## Sr2BiSbO6 (R3)
DFT-PBEsol results
remark: doubtful: the cell and its end members may not have kept one structure
mixing energy relative to SrBiO3 and SrSbO3 in the R3 structure: -130.9 meV atom⁻¹

## AuSbTe(110) surface (C2/c), 8.4 Å film
PET-OMAD-S (machine-learned potential) results
surface energy per unit area: 0.27 J/m2

## Ga4NAs3 (Amm2), Zn-on-Ga substitution (next to 2 N), 1 in 16
DFT-HSE06 results
DOS within ~0.4 eV of EF: 0.141 states/eV per atom

## NpO2F2 (neptunyl fluoride) (R-3m), 2D slab, 1 layer
HISS results
magnetization M: 0.20 μB per atom

## CaWO4 (P2/c), Ag substituting for Ca, 1 in 4
DFT-r2SCAN results
net spin magnetization integrated over the cell: 1 Bohr magnetons
largest single-site spin moment (m_max): 0.469 Bohr magnetons

## WOI3 (P42/mnm), neutral Cu interstitial, 40-atom cell
DFT (LDA) results
remark: doubtful: a missing or small moment may come from starting with too little spin, or none
net spin magnetization integrated over the cell: 0.010 Bohr magnetons
largest single-site spin moment (m_max): 0.004 Bohr magnetons

## SrIr2In2(100) surface (P4/nmm), 6.7 Å film
DFT-r2SCAN results
DOS within ~0.2 eV of EF: 0.549 states/eV per atom

## YAuSi (P-62m), (10-10) surface, 18.0 Å film
TM results
work function φ: 2.99 eV

## MgLa2Co2(010) surface (Immm), 5.7 Å film
MACE-MPA-0 (machine-learned potential) results
surface energy per unit area: 0.78 J/m2

## TiAuAl (F-43m)
PET-OMAD-S (machine-learned potential) results
enthalpy of formation: -0.45 eV per atom

## ordered MoS1.5Te0.5 (Pmc2_1), 2D slab, 1 layer
rVV10 results
cleavage energy: 0.47 J/m2

## CaTlTeI, Se-on-I substitution in a sheet, 1 in 9
r2SCAN+D3(BJ) results
substitutional energy: 2.06 eV